compound & case & theory & remark & result \\
\hline
the gas-phase dissociative electron attachment e⁻ + HfCl(NH2) → HfCl + NH2⁻ & - & PBE0-D3(BJ)//ωB97X-D3(BJ) & not checked against measurements; the spin-orbit correction may lower a closed shell slightly too much & reaction threshold energy from thermochemistry at 0 K 3.98 eV \\
free pair of neutral chromium and yttrium atoms & lowest-energy state found, zero impact parameter, as a function of c.m. collision energy & scalar-relativistic MP2 & not checked against measurements; far from CCSD(T), as second order isn't enough & classical turning point at 10 eV 1.419 Å; classical turning point at 30 eV 1.245 Å \\